{"formula": "Ag₆SnSb", "sg": "P4/mmm, No. 123", "xc": "r²SCAN", "a-axis length [Å]": 4.239, "cell length c [Å]": 8.507}
{"formula": "CaC2-type BaO₂", "experimental value": "a = 3.815, c = 6.851 Å (tetragonal CaC2 type, 298 K)", "xc": "r²SCAN", "a-axis length [Å]": 3.810, "cell length c [Å]": 6.856}
{"formula": "B20 NiSi", "case": "substitutional lithium on the nickel site (LiNi), 1 in 16", "xc": "r²SCAN", "a-axis length [Å]": 4.477, "average nearest-neighbor distance at the 7-coordinate dopant site [Å]": 2.443, "relative change in volume per atom [%]": 0.852}
{"formula": "Au₃Ag₃In₂", "sg": "P3m1, No. 156", "xc": "GGA-PBEsol", "a-axis length [Å]": 2.950, "cell length c [Å]": 19.78, "density ρ [g/cc]": 12.74, "average nearest-neighbor distance ⟨dNN⟩ [Å]": 2.885, "smallest interatomic separation [Å]": 2.848}
{"formula": "CaSO4", "sg": "I41/a", "case": "Ag substituting for Ca, 1 in 8", "xc": "r²SCAN", "a-axis length [Å]": 4.839, "cell length c [Å]": 11.72, "average nearest-neighbor distance at the 8-coordinate dopant site [Å]": 2.505, "relative change in volume per atom [%]": 0.359}
{"formula": "Sr₃Zn₂Sn₂", "sg": "Immm, No. 71", "xc": "r²SCAN", "a-axis length [Å]": 4.601, "cell parameter along the b axis [Å]": 4.880, "cell length c [Å]": 19.32}
{"formula": "ScIn₂AlN₄", "sg": "R3m, No. 160", "xc": "r²SCAN", "a-axis length [Å]": 3.167, "cell length c [Å]": 31.00}
{"formula": "LaIr₂In₂", "sg": "I4/mmm, No. 139", "xc": "r²SCAN", "a-axis length [Å]": 4.353, "cell length c [Å]": 11.68, "density ρ [g/cc]": 11.29, "average nearest-neighbor distance ⟨dNN⟩ [Å]": 2.739, "smallest interatomic separation [Å]": 2.427}
{"formula": "Ga3AlP3As", "sg": "Pmm2", "xc": "r²SCAN", "a-axis length [Å]": 3.896, "cell parameter along the b axis [Å]": 3.897, "cell length c [Å]": 22.03}
{"formula": "NiHfAs₂", "sg": "P4/nmm, No. 129", "xc": "r²SCAN", "a-axis length [Å]": 3.795, "cell length c [Å]": 8.858, "density ρ [g/cc]": 10.07, "average nearest-neighbor distance ⟨dNN⟩ [Å]": 2.564, "smallest interatomic separation [Å]": 2.375}
{"formula": "Na2PtSe2", "sg": "Cmc21", "xc": "r²SCAN", "a-axis length [Å]": 3.709, "cell parameter along the b axis [Å]": 10.75, "cell length c [Å]": 11.31, "density ρ [g/cc]": 5.880, "average nearest-neighbor distance ⟨dNN⟩ [Å]": 2.674, "smallest interatomic separation [Å]": 2.482}
{"formula": "LaScNi₂Sn₂", "sg": "P3̄m1, No. 164", "case": "substitutional arsenic on the tin site (AsSn), 25% As", "xc": "r²SCAN", "a-axis length [Å]": 4.367, "cell length c [Å]": 7.328, "average nearest-neighbor distance at the 10-coordinate dopant site [Å]": 2.854, "relative change in volume per atom [%]": -3.677}